Ca2Zn3Ge in Pmc21, (110) surface, 3.8 Å film by HSE06 → calculated bandgap energy 0.00 eV
Ru2NiB2 in P4/mbm by optB88-vdW → DOS near EF (about ±0.4 eV) 0.660 states/eV per atom